First-principles data

## TiTa2NbC4(100) surface in I-4m2, tetragonal, thickness t = 6.6 Å
r²SCAN results
surface energy: 1.6 J/m2

## ScTiTaO6(100) surface in P42nm, tetragonal, thickness t = 7.1 Å
GGA-PBEsol results
surface energy: 1.1 J/m2

## Pd4Cu(110) surface in I4/mmm, tetragonal, thickness t = 5.8 Å
HSE results
remark: doubtful: it includes the strain energy of another functional's geometry
surface energy: 1.5 J/m2

## Ce2N2Se(10-11) surface in P-3m1, trigonal, thickness t = 15.1 Å
HSE results
surface energy: 1.3 J/m2

## SrSeO4 (strontium selenate) in P21/c, monoclinic, (001) surface, thickness t = 3.5 Å
r²SCAN results
surface energy: 0.4 J/m2

## SrCuBi(11-20) surface in R3m, rhombohedral, thickness t = 6.9 Å
HSE results
remark: doubtful: it includes the strain energy of another functional's geometry
surface energy: 0.7 J/m2

## Mo2C in R-3m, (11-20) surface, 5.9 Å film
LDA results
remark: doubtful: it includes the strain energy of another functional's geometry
surface energy: 3.8 J/m2

## BaPtNiAl5(010) surface in Imm2, orthorhombic, thickness t = 14.4 Å
SevenNet-0 (machine-learned potential) results
surface energy: 0.8 J/m2

## CoPtCu2 in I4/mmm, (100) surface, 3.6 Å film
AM05 results
remark: doubtful: it includes the strain energy of another functional's geometry
surface energy: 2.4 J/m2

## YScIr in Pnma, (001) surface, 17.1 Å film
HSEsol results
remark: doubtful: it includes the strain energy of another functional's geometry
surface energy: 1.3 J/m2

## MgPb3S2Se2 in R-3m, (10-10) surface, 5.9 Å film
MS1 results
remark: doubtful: it includes the strain energy of another functional's geometry
surface energy: 0.4 J/m2

## AuZn5(001) surface in P21/m, monoclinic, thickness t = 11.3 Å
optB88-vdW results
remark: doubtful: it includes the strain energy of another functional's geometry
surface energy: 1.4 J/m2

## Ir8Ni3 in C2/m, (001) surface, 9.3 Å film
optB88-vdW results
remark: doubtful: it includes the strain energy of another functional's geometry
surface energy: 3.6 J/m2

## Au2SnBi(100) surface in Pmmn, orthorhombic, thickness t = 8.8 Å
WC results
surface energy: 0.8 J/m2

## Hf2CoGe2(100) surface in P4/mbm, tetragonal, thickness t = 9.3 Å
GGA-PBEsol results
surface energy: 1.9 J/m2

## Au2Ag3 in Immm, (010) surface, 8.2 Å film
WC results
remark: doubtful: it includes the strain energy of another functional's geometry
surface energy: 1.1 J/m2

## MgLuAlO4(11-20) surface in R3m, rhombohedral, thickness t = 5.0 Å
r2SCAN+D3(BJ) results
surface energy: 1.6 J/m2

## Be2Hf(11-20) surface in P6/mmm, hexagonal, thickness t = 11.3 Å
PET-OMAD-S (machine-learned potential) results
surface energy: 2.4 J/m2

## La2AsTe(110) surface in P4/mmm, tetragonal, thickness t = 15.6 Å
r²SCAN results
surface energy: 0.5 J/m2

## Mn2Fe4Co in R3m, (11-20) surface, 3.6 Å film
PET-OMat-S (machine-learned potential) results
surface energy: 2.6 J/m2

## Sc5Ru4Au(110) surface in P4/mmm, tetragonal, thickness t = 9.1 Å
r2SCAN-L results
remark: doubtful: it includes the strain energy of another functional's geometry
surface energy: 1.8 J/m2

## Al5P2As2Sb in Cm, (010) surface, 8.0 Å film
PET-OMAD-S (machine-learned potential) results
surface energy: 0.8 J/m2

## TaMo in C2/m, (100) surface, 4.0 Å film
HSE results
remark: doubtful: it includes the strain energy of another functional's geometry
surface energy: 3.2 J/m2

## Y6Au5Sn in Cmmm, (010) surface, 15.2 Å film
HISS results
remark: doubtful: it includes the strain energy of another functional's geometry
surface energy: 1.0 J/m2

## Ta4NbW(101) surface in P4/mmm, tetragonal, thickness t = 9.3 Å
MACE-MPA-0 (machine-learned potential) results
surface energy: 2.7 J/m2

## LaAgPb(11-20) surface in P63mc, hexagonal, thickness t = 4.9 Å
r2SCAN+SOC results
remark: doubtful: it includes the strain energy of another functional's geometry
surface energy: 0.9 J/m2

## Ba2SrCa(11-20) surface in R3m, rhombohedral, thickness t = 4.2 Å
r²SCAN results
remark: doubtful: the cells may differ in a second way, such as a distortion that only some of them made, so their differences needn't come from the stated change
surface energy: 0.4 J/m2

## Y8FeGa2(100) surface in C2/m, monoclinic, thickness t = 8.5 Å
MACE-MPA-0 (machine-learned potential) results
surface energy: 1.1 J/m2

## Ba2AgO4(001) surface in I4/mmm, tetragonal, thickness t = 12.9 Å
MACE-MPA-0 (machine-learned potential) results
surface energy: 0.5 J/m2

## Ag2CuInSe4(100) surface in I-42m, tetragonal, thickness t = 10.7 Å
r²SCAN results
surface energy: 0.3 J/m2

## La3Zn2Al(110) surface in P4/mmm, tetragonal, thickness t = 5.2 Å
HISS+SOC results
remark: doubtful: it includes the strain energy of another functional's geometry
surface energy: 0.9 J/m2

## CaNiSb2 in P4/nmm, (100) surface, 10.8 Å film
SevenNet-0 (machine-learned potential) results
surface energy: 0.4 J/m2